Calculated properties

[DD-RSH-CAM] monoclinic As2Se3 (P21/c), vanadium (V, which isn't a vacancy) on As's site, on the 4e site with 3 Se neighbours at a mean 2.42 Å (remark: a further charge may be stable; this method missed its lab check): most positive thermodynamically stable charge state = 1 e, lower limit of the stable charge states = -1 e
[DD-RSH-CAM] HfZrO₄ (hafnium zirconate) (Cmmm, #65), Ag at the Zr position: most positive thermodynamically stable charge state = 1 e, lower limit of the stable charge states = -3 e
[DD-RSH-CAM] Zn2SnO4 (P4122), Na on Zn's site, on the 4a site with 6 O neighbours at a mean 2.12 Å (remark: the carriers may be the host's own; a charge may not be stable; a further charge may be stable; this method missed its lab check): most positive thermodynamically stable charge state = 1 e
[DD-RSH-CAM] InAlP₂ (P4̄m2, #115), Pt at the Al position: most positive thermodynamically stable charge state = 1 e, lower limit of the stable charge states = -2 e
[r2SCAN+rVV10 with HSE06 band edges] MgZnSe₂ (P4̄m2, #115), Ti at the Zn position, ordered phase of the alloy (remark: this method missed its lab check): most positive thermodynamically stable charge state = 2 e, lower limit of the stable charge states = 0.00 e
[HSE06 hybrid DFT] orthorhombic diantimony triselenide (Pnma, #62), Bi at the Sb position, at the 4c position, 6 × Se at ⟨d⟩ = 2.95 Å (remark: a charge may not be stable; a further charge may be stable): most positive thermodynamically stable charge state = 2 e, lower limit of the stable charge states = 0.00 e
[r2SCAN with HSE06 band edges] ferroelectric lithium metaniobate (R3c, #161), Pt at the Li position (remark: the carriers may be the host's own; a charge may not be stable; a further charge may be stable): most positive thermodynamically stable charge state = 5 e
[r2SCAN+rVV10 with HSE06 band edges] rhombohedral dibismuth tritelluride, Ti at the Bi position (remark: this method missed its lab check): most positive thermodynamically stable charge state = 1 e, lower limit of the stable charge states = 0.00 e
[HSE06 hybrid DFT] Pb₂ZrTiO₆ (lead zirconate titanate 50/50) (R3m, #160), Fe at the Zr position (remark: a charge may not be stable; a further charge may be stable; this method missed its lab check): most positive thermodynamically stable charge state = 1 e
[DD-RSH-CAM] ZnSe (zinc monoselenide), Nb at the Zn position (remark: a charge may not be stable): most positive thermodynamically stable charge state = 3 e
[DD-RSH-CAM] rhombohedral perovskite lanthanum aluminium oxide, Ru interstitial defect (remark: a lower state may be missing; a further charge may be stable; a charge may not be stable; the carriers may be the host's own; this method missed its lab check): most positive thermodynamically stable charge state = 6 e
[DD-RSH-CAM] Ga₇AlAs₈ (F4̄3m, #216), Ag at the Ga position, ordered alloy, 24g, As×4 at 2.46 Å on average (remark: a further charge may be stable): most positive thermodynamically stable charge state = 0.00 e, lower limit of the stable charge states = -2 e